* Ni(iPr-amd)2* → Ni(CH3CH(CH2)NC(CH3)NCH(CH3)CH3)(iPr-amd)* + H* on Al/Ni-terminated NiAl(110) precovered with 4.9 C2H5 per nm², 1.64 nm² cell, iPr-amd: N,N'-diisopropylacetamidinate: rev-vdW-DF2 (remark: the barrier may be too high, as the path starts above the reactants' lowest state) stretched C-H bond length in the TS geometry (bond breaking) 1.72 Å, ν_imag of the transition state (magnitude, slab frozen) 938 cm^-1, transition-state net Bader charge of the adsorbate -0.28 e, change in forward activation energy on including zero-point energy -0.17 eV
* non-crystalline HfO2 carrying 6.7 OH per nm² of surface, C atom (in C12H29N3Ta; bonded to 3 H and C; one of 7 alike) of the adsorbed product of the step O-H* + Ta(NtBu)(NEt2)3 → O-Ta(NtBu)(NEt2)2* + HNEt2, surface coverage 0.84 nm⁻²: PBEsol ΔSCF on r2SCAN+rVV10 geometries (remark: not checked against measurements; one small patch, and a learned potential made the glass; the product may have lower forms) core-level C 1s binding-energy shift (relative to C bonded to 3 H and C in gaseous Ta(NtBu)(NEt2)3, C-C 1.53 Å) -0.73 eV
* C on Ga's site with added H near the interface of SiO2 on the polar faces of GaN, Ga-face GaN(0001)/SiO2, interface no. 1, 3.7 Å on the GaN side: TASK (remark: one site in one model; the passivant doesn't stay bonded at the defect; the same calculation in HSE06 missed its lab check) defect transition level (+2/0) above EV of GaN 1.41 eV
* aqueous-phase [Ni(NH3)6]3+, octahedral, spin multiplicity 2: ωB97M-V/SMD//B3LYP-D4 with no outer waters highest occupied molecular orbital (HOMO) energy -10.070 eV, lowest unoccupied MO energy (orbital may be spatially diffuse) -1.993 eV, solvation energy from a continuum solvent model -1832.7 kJ/mol, total dipole moment (COM origin) 0.11 D
* ordered Hf0.5Zr0.5O2 (Pc, #7), La_Zr–V_O, polar orthorhombic phase, Hf and Zr in alternate (001) planes, charge 0, spin 1/2, on the O site with 1 Hf and 2 Zr at a mean 2.11 Å, about C1 symmetry, nucleus: Zr with 6 O at 2.02 to 2.24 Å, 3.58 Å from the atom with the most spin: r2SCAN on HSE06 geometries (remark: the isotropic part is numerically unsure by about 3 MHz; the isotropic part lacks core polarization; in a test radical the isotropic part was over 25% off the all-electron value) isotropic ⁹¹Zr HFCC -37.8 MHz
* gaseous VCl3(OSiMe3), name: trichloro(trimethylsiloxo)vanadium: ωB97X-D3(BJ) shortest V–Cl bond length (central atom to ligand) 2.140 Å, longest center-to-ligand V–Cl distance 2.159 Å, d(V–O) 1.687 Å, smallest Cl–V–Cl bond angle 105 °, largest chlorine–vanadium–chlorine bond angle 110 °, smallest ∠(Cl–V–O) 105 °
* O vacancy holding one H in amorphous In-Si oxide (In:Si = 14:1), mean of the values at the individual sites: HSE06 (remark: a learned potential made the glass; not checked against measurements; the RPA puts such levels lower in energy; some of its traps are shallow in r2SCAN, and may ionise in a larger cell; leaves out sites that trap nothing; at some sites another trap is over 1 eV lower) Ec − ε(-/+) -1.11 eV, EC − ε(+1/-1) after any downhill hop in each charge state -1.34 eV
* adsorbate-free AlN(10-10), ordered monolayer of the carboxylic acid C12H24O3 (R-COOH → RCOO* + H*, R = 11-hydroxyundecyl, H* on a surface anion), 2-molecule cell, 4.32 molecules/nm²: rev-vdW-DF2 no. of gauche bonds in tails 0 per cell, mean number of adsorbate–substrate bonds 1.5 per molecule, average distance from the adsorbate's O to the surface Al atoms it is bonded to 1.84 Å
* rutile SnO2, point defect S_O, N↑ − N↓ equivalent to 1 μB at q = +5 and 0 μB at q = +4: r2SCAN (remark: one charge is never the lowest (negative U); the same atoms are lower as another defect; it has rearranged away from the named sites; an unsure charge correction; one charge would lose its carrier to a band; from an extrapolated curve; such barriers missed their lab check, and real ones can be far lower) electron capture barrier Eb (classical, CCD, initial charge state q = +5) 0.09 eV, Marcus barrier for electron capture in charge state +5 0.06 eV, Marcus hole-capture barrier, q = +4 0.39 eV
* α-Ga2O3 (R-3c) with Ti on 3.12% of the Ga sites (1.3×10²¹ cm⁻³), periodic array of neutral dopants, at the undoped r2SCAN lattice, site symmetry 1, no spin-orbit coupling: HSE06 on r2SCAN geometries (remark: not checked against measurements; another form is close in energy, and other methods may prefer it) band center of the lowest minority-spin Ti d-derived CB state above the valence-band maximum 6.94 eV, minimum energy of the lowest spin-minority Ti d level in the CB, measured from the valence band maximum 6.84 eV, top of the lowest spin-minority Ti d-derived band in the CB, measured from the VBM 7.15 eV, occupation of the lowest minority-spin Ti d level in the conduction band 0.0 %, share on Ti of the lowest minority-spin Ti d level in the conduction band 70 %
* [Fe(C10H12N2O8)]²⁻(aq), distorted octahedral, quintet, ligand bound by 2 amine N and 4 carboxyl O; ligand, in any protonation state: ethylenediaminetetraacetate: ωB97M-V/SMD//B3LYP-D4 with no outer waters highest occupied molecular orbital (HOMO) energy -7.646 eV, lowest unoccupied MO energy (orbital may be spatially diffuse) 0.936 eV, solvation energy from a continuum solvent model -759.3 kJ/mol, total dipole moment (COM origin) 17.73 D
* amorphous In-Ga-Zn oxide (In:Ga:Zn = 1:2:1), O atom (bonded to 3 Ga and 1 Zn; 3.02 Å from the defect) at interstitial H (charge -1; as H on metal; nearest metals Ga at 1.6 Å, Zn at 2.1 Å, In at 2.8 Å, Zn at 3.0 Å and Zn at 3.2 Å): r2SCAN (remark: such values missed their lab check; a learned potential made the glass; usually not the lowest form at this charge) NQCC C_Q for ¹⁷O 3.87 MHz, EFG asymmetry parameter η 0.29
* a-Al2O3/a-In3GaZn2O8 stack, Ga atom (bonded to 4 O at 1.89 to 2.01 Å and 1 F at 1.95 Å; bonded to the added F; 1.1 Å into the amorphous In3GaZn2O8 from the interface) at an O vacancy with added 2 F (charge 0; 0.7 Å into the amorphous In3GaZn2O8 from the interface) in a stack: r2SCAN ΔSCF on HSE06 geometries (remark: atoms' shifts narrowly missed their lab check; one small model of the interface) Ga 2p binding energy shift relative to the average inside the defect-free amorphous In3GaZn2O8 0.70 eV
* indium gallium oxide (amorphous, 3 In per 1 Ga), O atom (bonded to 3 Ga; to 4 Ga without the defect; 3.72 Å from the defect) at interstitial H (charge -1; as a hydroxyl; nearest metals Ga at 2.4 Å, In at 2.6 Å, In at 2.7 Å, In at 2.8 Å and In at 2.9 Å): LAK on r2SCAN geometries (remark: such values missed their lab check; a learned potential made the glass; metals trap two of the electrons, and in HSE06 such forms are almost never as stable as charge +1; includes a lasting rearrangement of the glass) NQCC C_Q for ¹⁷O 3.04 MHz
* free-standing (-111) slab of monoclinic (P21/c) ZrO2 with 6 cation layers, 1 Si_Zr in a bare 2×1 cell of 89 Å², dopants in the first subsurface cation layer: r2SCAN+rVV10 (remark: not checked against measurements) site-averaged silicon effective coordination number 4.0, average bond length around silicon 1.658 Å, mean QTAIM charge of Si 3.19 e, mean Δ(bond vector) far from dopants 0.01 Å
* Fd-3m diamond containing 1.4×10²¹ cm⁻³ of substitutional As (0.781% of all C sites), periodic neutral impurities, r2SCAN lattice of the undoped host, spin-orbit coupling neglected: r2SCAN (remark: not checked against measurements) number of free electrons donated by each dopant atom 1
* O-site N near the a-Al2O3/a-InGaZnO4 interface, site with 1 Ga, 2 In and 1 Zn neighbors in amorphous InGaZnO4, 2.7 Å away from interface 2: HSE06 (remark: one site in one model; a nearby site is lower; a lower state of another sort isn't counted; includes a wider rearrangement of the stack; an unsure charge correction; this method missed its lab check) effective U for charge state +2 0.61 eV
* interstitial hydrogen in amorphous indium gallium zinc oxide (In:Ga:Zn = 2:1:3), number of atoms: 162, sample index: 3: HSE06 (relaxed in HSE06) + transition-state theory with r2SCAN prefactors (remark: a learned potential made the glass; the activation energy is too high, to judge by measurements) log10 D0 (cm²/s), q = +1, 100–400 °C -1.0
* oxygen vacancy near the interface of a HfO2/SiO2 bilayer on (001)-oriented Si0.75Ge0.25 strained to the lattice parameter of Si, 0.7 Å into the amorphous SiO2 from interface 1, the upper (001) face of Si0.75Ge0.25 against SiO2, total charge 0, reaction: Si-Si + HF → Si-F + H-Si: r2SCAN + transition-state theory with a kT/h prefactor (remark: one path at one site in one model; the products have a lower arrangement; not checked against measurements) base-10 logarithm of the reverse rate constant (s⁻¹) including zero-point energy at 125 °C -20.6, base-10 logarithm of the reverse rate constant (s⁻¹) including zero-point energy at 400 °C -6.7
* Sr-doped polar orthorhombic (Pca2_1) HfO2 with Sr on 3.12% of cation sites, compensating vacancies on 1.56% and uncompensated vacancies on 1.56% of the O sites, cell relaxed to zero stress, single Hf31SrO62 SQS, all units switched together via the tetragonal structure: r2SCAN+rVV10 (remark: the tetragonal structure is distorted) mean distance moved by the anions relative to the cations 0.543 Å, effective charge of an anion over its travel -1.94 e
* wz-ZnO with a cation-site Cd concentration of 25%, (0001) film, -2% biaxial strain, Zn36Cd12O48 SQS cell, homogeneous polarization switching via the h-BN-like structure: r2SCAN+rVV10 (remark: not checked against measurements) polarisation switching barrier 249.6 meV per formula unit, ΔE between final and initial polarization states, E_final − E_initial, with dopants kept on their original sites 0.9 meV per formula unit, Ps = ΔP/2 along the c axis 88.5 μC/cm²
* rearranged form of amorphous Si3N4 with NH2 and NH, then modified (added HF: 0.9 per nm²), recoil ejection of SiF from the surface, kick along the outward normal to the group SiF as a whole, which has 3 Si-N bonds to the surface and whose Si lies 2.60 Å below the highest atom, 1.16 nm² cell at 0 K, one trajectory after a recoil of 17.08 eV: r2SCAN molecular dynamics (remark: a learned potential made the glass) ΔE_pot(t = 6.48 fs) 2.29 eV, ΔE_pot(t = 13.16 fs) 5.19 eV, ΔE_pot(t = 21.65 fs) 7.72 eV, ΔE_pot(t = 33.05 fs) 8.70 eV, ΔE_pot(t = 49.48 fs) 9.01 eV, ΔE_pot(t = 67.75 fs) 10.07 eV
* baddeleyite (ZrO2), Si_Zr–V_O, charge -1, spin 1/2, on the O site with 3 Zr at a mean 2.09 Å, about C1 symmetry, nucleus: O with 3 Zr at 2.06 to 2.12 Å, 2.89 Å from the atom with the most spin: HSE06 ¹⁷O hyperfine coupling (Axx + Ayy + Azz)/3 -31.7 MHz, ¹⁷O anisotropic hfi parameter (A∥ − a)/2 -3.22 MHz, ¹⁷O nuclear quadrupole coupling e²Qq/h 1.02 MHz, EFG asymmetry parameter η 0.43, atomic spin population (Voronoi partitioning) 0.039 electrons, spin-up minus spin-down s occupation in the atom's PAW sphere 0.004 electrons
* bare Co(0001) substrate, ordered monolayer of the carboxylic acid C7HF5O2 (R-COOH → RCOO* + ½ H2, R = pentafluorophenyl), 2-molecule cell, 3.17 molecules/nm²: BEEF-vdW on rev-vdW-DF2 geometries (remark: not checked against measurements) grafting energy per molecule from the vapour onto the ungrafted surface (favourable when negative) -1.14 eV, bare-surface work function Φ0 5.14 eV
* In-Ga-Zn oxide (amorphous, 2:1:2 metal atomic ratio), Zn atom (bonded to 4 O; 3.17 Å from the defect) at interstitial H (charge -1; as a hydroxyl; nearest metals Zn at 2.6 Å, Zn at 2.7 Å, In at 2.7 Å, Ga at 3.0 Å and Zn at 3.2 Å): LAK on r2SCAN geometries (remark: such values missed their lab check; a learned potential made the glass; it may ionize in a larger cell; metals trap two of the electrons, and in HSE06 such forms are almost never as stable as charge +1; includes a lasting rearrangement of the glass) ⁶⁷Zn quadrupole coupling C_Q (eQV_zz/h) 21.0 MHz
* the reaction Si2H6* → 2 SiH3* on Co/Si-terminated CoSi(100) precovered with 1.3 iPr-amd per nm², 1.56 nm² cell, iPr-amd: N,N'-diisopropylacetamidinate: harmonic transition-state theory on r2SCAN+rVV10//rev-vdW-DF2 (remark: the same calculation in rev-vdW-DF2 missed its lab check on clean surfaces' barriers; the barrier may be too high, as the path starts above the reactants' lowest state; the slab's lower magnetic state isn't used) log10 of the site-normalized backward rate constant in s⁻¹ at unit coverages, 300 °C -4.3, log10 of the reactive uptake coefficient at 300 °C, excluding site blocking by the layer 0.0
* ZB GaAs, point defect Ta_i, 1 × 10^20 defects per cm^3, each with charge +2 and 3 unpaired electrons, no phonon scattering by free carriers: PBEsol (partly with r2SCAN force constants) + T-matrix and Boltzmann transport (remark: the same calculation in r2SCAN missed its lab check on dopants that give free carriers; the defect's scattering is probably a little low; leaves out scattering by the defect's spin or reorientation) lattice contribution to the thermal conductivity at 200 K 24.9 W m-1 K-1, lattice contribution to the thermal conductivity at 400 K 14.8 W m-1 K-1, lattice contribution to the thermal conductivity at 600 K 10.6 W m-1 K-1
* the transition state of the gas-phase oxygen transfer RhH(PF3)3 + N2O → RhH(O)(PF3)3 + N2, triplet path, step 1 of 2: ωB97X-D3(BJ) imaginary frequency magnitude 36 cm^-1, r_Rh–N (extra reactant–reactant bond) 2.75 Å, Rh-N MBO (additional reactant–reactant bond) 0.19, q_Hirshfeld (first reactant fragment) 0.40 e, net spin population on the first reactant fragment 1.00
* gallium zinc oxide (amorphous, 2 Ga per 1 Zn), O atom (neighbours Ga at 1.81 Å (which has 4 O), Ga at 1.84 Å (5 O), Zn at 2.06 Å (4 O)), pristine structure from quench run 8, 1 eV line broadening, absolute energy scale set by the measured peak of ZnO: r2SCAN with a full core hole (remark: such values missed their lab check; a learned potential made the glass) X-ray absorption onset E_onset at the O K edge (0.25 Mb criterion) 532.67 eV, O K-edge XAS centroid (528–548 eV) 538.74 eV, energy position of peak 1 of 2 in the O K-edge X-ray absorption near-edge structure 535.3 eV, O K-edge NEXAFS peak energy (2nd peak out of 2) 536.7 eV
* diamond-cubic Ge (Fd-3m), Ta on Ge's site, charge +1, Ta relaxed off the site, like an interstitial beside a vacancy, no free-carrier scattering, 1e20 defects/cm³: PBEsol (partly with r2SCAN force constants) + T-matrix and Boltzmann transport (remark: the same calculation in r2SCAN missed its lab check on dopants that give free carriers; from a small supercell, whose images affect the defect strongly; the host's gap nearly or wholly closes in this functional; the force constants are rough; sensitive to a small gap between the defect's levels) lattice contribution to the thermal conductivity at 200 K 25.8 W m-1 K-1, lattice contribution to the thermal conductivity at 400 K 15.8 W m-1 K-1, lattice contribution to the thermal conductivity at 600 K 11.6 W m-1 K-1
* reaction Ru(C6H6)(chd)(g) + AlH3(N(CH3)3)(g) → RuAl(s) + C6H6(g) + 3/4 N(CH3)3(g) + 13/4 C2H4(g) + 1/4 HCN(g), chd: 1,3-cyclohexadiene: RPBE//rev-vdW-DF2 (remark: this method missed its lab check, putting depositions too far uphill) electronic reaction energy ΔEr -1.91 eV, Gibbs free energy of reaction at 200 °C and 1 bar partial pressure of each gas -4.45 eV, Gibbs free energy of reaction at 300 °C and 1 bar partial pressure of each gas -4.97 eV, Gibbs free energy of reaction at 400 °C and 1 bar partial pressure of each gas -5.49 eV
* CH2OH on Cl-precovered Ru(0001) (5.9 Cl/nm²), surface cell area 1.02 nm²: rev-vdW-DF2 (remark: this method missed its lab check on clean surfaces) energy of formation from CH4(g), H2O(g) and H2(g) 0.93 eV, ΔΔE_ads vs. clean surface (positive = weaker binding) 0.15 eV